Computed values

According to r2SCAN meta-GGA, an O atom (bonded to 3 In; to 4 In without the defect; 3.60 Å from the defect) at an O vacancy (charge 0; the missing O was bonded to 1 In, 1 Ga and 1 Zn; nearest metals In at 1.5 Å, Zn at 1.7 Å, Ga at 2.7 Å, Zn at 2.9 Å and Zn at 3.5 Å) in reduced-density amorphous InGaZnO4 (ρ = 4.75 g cm⁻³) (remark: not checked against measurements; a learned potential made the glass; includes a lasting rearrangement of the glass; with the core hole its sign may differ) has an initial-state ΔBE(O 1s) vs. the O mean in the defect-free film of -0.42 eV and an initial-state ΔBE(O 1s) vs. the same atom without the defect of -0.61 eV.